Simulation summary

r²SCAN+rVV10 predicts that a single Pd adatom on Ta(110) has a distance to the nearest Ta atom (at its lowest site) of 2.56 Å, a height above the clean surface's outermost atom (at its lowest site) of 1.90 Å, a Bader charge (at its lowest site) of -0.80 e and a magnitude of its Hirshfeld spin moment (at its lowest site) of 0.00 μB.